Calculated properties

orthorhombic beryllium silicon nitride / time-dependent r2SCAN / energy of the dominant peak in the electron energy-loss spectrum from time-dependent DFT 24.7 eV